DFT results

A Zn atom (neighbours O at 1.94, 1.99 and 2.14 Å; H at 1.58 Å; nearest metal Zn at 2.77 Å; 1.58 Å from the defect) at an O vacancy with one H 3.7 Å away (charge -1; as H on metal; the missing O was bonded to 2 In and 2 Zn; the metals nearest to the vacant site are Zn at 1.8 Å, In at 2.0 Å, Zn at 2.3 Å, In at 2.7 Å and In at 3.4 Å) in amorphous In-Ga-Zn oxide (In:Ga:Zn = 5:1:6) was studied in HSE06 ΔSCF on r2SCAN geometries (remark: not checked against measurements; a learned potential made the glass; it may ionize in a larger cell; metals trap two of the electrons, and in HSE06 such forms are almost never as stable as charge +1; without the cell's charged background, about 0.2 eV higher per unit of positive charge), where its Zn 2p core-level shift (CLS) from the mean Zn binding energy in the pristine film equals 0.03 eV.

the surface reaction Al(CH3CH(CH2)CH3)(ad) + H(ad) → Al(ad) + CH3CH(CH3)CH3(ad) on Al-terminated Ni2Al3 (10-11) was studied in harmonic transition-state theory on RPBE//rev-vdW-DF2, where its log10 of the forward rate coefficient in s⁻¹ per surface site at 200 °C, for unit coverages of the reactants equals -6.7, its log10 of the forward rate coefficient in s⁻¹ per surface site at 300 °C, for unit coverages of the reactants equals -3.2, its log10 of the forward rate coefficient in s⁻¹ per surface site at 400 °C, for unit coverages of the reactants equals -0.8 and its log10 k_b (s⁻¹ per site, unit coverages) at 300 °C equals -2.5.

The band of the bend of OH bonded to Al (one mode per cell) at the reacting site before the step O-H* + SiMe3(NMe2) → O-SiMe3* + HNMe2 on hydroxylated α-Al2O3(1-102), with 4.1 terminal OH and 4.1 bridging OH per nm² (1.2 nm² cell) was studied in rev-vdW-DF2 (remark: not checked against measurements), where its integrated IR absorption intensity per cell, polarised along the surface normal equals 14 km/mol.

Si3H8(ads) → SiH3SiH2(ads) + SiH3(ads) on Mo3Si(110) (Si termination, Si precoverage 8.9 nm⁻²) (lateral cell area: 1.35 nm²) was studied in RPBE//rev-vdW-DF2, where its transition-state energy relative to the separately adsorbed products equals 2.10 eV and its transition-state energy relative to the gas-phase reactant equals 1.20 eV.